Simulation summary

- Mg1 Ni1 O3(0001) surface [R$\bar{3}$], 18.0-Å-thick slab: HISS (remark: doubtful: the cell may not be fully relaxed) VBM depth below vacuum 9.27 eV
- MAX-phase Ti$_{2}$GaC: r²SCAN volume per atom 13.6 Å3/atom
- Al1 As1 B5 P5 [Pm], $\mathrm{V_{P}}^{0}$ (site 3 of 5), 24-atom supercell, elemental reference states: GGA-PBEsol (remark: doubtful: the cell, or its vacuum, may be too small for this result) E$_{form}$ 3.86 eV
- CdI2-type hafnium ditelluride, two-dimensional crystal, 2 monolayers: r²SCAN work function Φ 4.81 eV
- Al1 La3 Zn2, (110) thin film, t ≈ 13 Å, outermost Al atoms replaced with Cd: r²SCAN work function Φ 3.06 eV
- Mo4 Ni1 W1 [P$\bar{1}$]: r²SCAN bulk modulus 262 GPa
- Ir1 Ni1 O6 Sr3 [R$\bar{3}$c], $\mathrm{Ir_{i}}^{0}$, 44 atoms/cell: r²SCAN maximum host-atom displacement Δr$_{max}$ 1.445 angstrom
- Co1 H6 La1 Sr1 [F$\bar{4}$3m]: GGA-PBEsol (remark: without LO-TO splitting) highest Γ-point phonon frequency 1394 cm^-1
- Hf2 Mo3 N6 Ti1 [P1], $\mathrm{V_{N}}^{0}$ (site 1 of 2), 36 atoms/cell: HSE DOS within ~0.4 eV of E$_{F}$ 0.245 states/eV per atom
- ordered In$_{0.6}$Ga$_{0.4}$P(100) surface [I$\bar{4}$m2], 6.0-Å-thick slab: HSE average distance from each atom to its closest neighbor 2.446 angstrom, extent of the slab's atomic coordinates along the surface normal 4.600 angstrom, shortest interatomic distance 2.363 angstrom
- magnesium orthosilicate (Mg$_{2}$SiO$_{4}$) [P$\bar{3}$m1]: SevenNet-0+D3(BJ) (machine-learned potential) G$_{VRH}$ 67.44 GPa, modulus of elasticity (Hill average) 168.8 GPa, C$_{11}$ 170.1 GPa, C$_{12}$ 72.09 GPa, C$_{13}$ 62.09 GPa, C$_{33}$ 312.6 GPa [observed: Mg2SiO4 (olivine, Pnma): shear modulus = 81 GPa (298 K); Mg2SiO4 (orthorhombic, Pnma): Young's modulus = 201 GPa (polycrystal, 293 K, isotropic average from single-crystal data)]
- Co2 In3 [P$\bar{3}$m1], $\mathrm{Fe_{Co}}$, substituted fraction x = 1/12: HSE (remark: doubtful: the cells may differ in a second way, such as a distortion that only some of them made, so their differences needn't come from the stated change) DOS within ~0.4 eV of E$_{F}$ 0.266 states/eV per atom, spin polarization near E$_{F}$ -30.56 %, net spin magnetization integrated over the cell 17.76 μB, maximum local spin moment 2.918 μB